DFT results

Compound & Symmetry & Functional & Result \\
\hline
La3MgZn4 & R-3m & r2SCAN meta-GGA & CIE 1976 lightness 85; a* -2; CIELAB b* 5; C* (CIELAB color) 6 \\
ThH2Br2 & R-3m & r2SCAN+rVV10 & electron occupation of the 6d subshell per thorium atom 2.3; electron occupation of the 5f subshell per thorium atom 0.6; Th 5f-band center vs. VBM (occupied states) -1.06 eV; electron occupation of the 1s subshell per hydrogen atom 1.0; H 1s-band center vs. VBM (occupied states) -2.38 eV; electron occupation of the 4p subshell per bromine atom 5.3 \\
CsTiW2O8 & C2/m & r2SCAN+U & average electron effective mass 1.70 m_e \\
TiCuZn & P4/nmm & r2SCAN meta-GGA & CIE 1976 lightness 85; a* -2; CIELAB b* 5; C* (CIELAB color) 5 \\
Na3GaH6 & Cmc21 & r2SCAN meta-GGA & average electron effective mass 0.75 m_e \\
Ca3AgSn3 & C2/m & r2SCAN meta-GGA & N(E_F) 0.24 per eV per atom \\
Dy2Co3Si5 & C2/c & r2SCAN meta-GGA & net moment of the non-4f electrons 0.00 μB per formula unit \\
La2Pd2In & P4/mbm & r2SCAN meta-GGA & spectral width of the indefinite-permittivity range 0.00 eV; ⟨ε_2^inter⟩ (800–2500 nm) 37 \\
GaSb4Te7 & P-3m1 & r2SCAN+rVV10 & imaginary part of the interband dielectric function at 3 eV 17; imaginary part of the interband dielectric function at 5 eV 2.6 \\
Sc3HfGa4 & Pmma & r2SCAN meta-GGA & distance between the nearest scandium and gallium atoms 2.87 Å; distance between the nearest hafnium and gallium atoms 2.90 Å \\
La2ZnPdO6 & R-3 & HSE06 hybrid DFT & calculated direct gap E_g^dir 3.05 eV; calculated band gap with SOC 3.05 eV \\
LaGa2 & I41/amd & r2SCAN meta-GGA & electron occupation of the 4p subshell per gallium atom 2.2; DOS-weighted average of E − E_F over occupied Ga 4p states -2.26 eV \\
K3TaSe4 & Pnma & r2SCAN+rVV10 & dE_g/dP -25.0 meV/GPa; calculated V(dE_g/dV) 0.48 eV; calculated dE_g^dir/d ln V 0.44 eV; bulk modulus 19.0 GPa \\
ordered CaTe0.5Se0.25S0.25 & P2/m & r2SCAN+rVV10 & volume per atom 27.9 Å^3/atom \\
Sr2MgAg2 & C2/c & r2SCAN meta-GGA & ΔE_f -0.25 eV/atom \\
NaTlOsF6 & P312 & r2SCAN meta-GGA & electron eff. mass (ab plane) 24 m_e; effective mass of electrons along the crystallographic c axis 12 m_e \\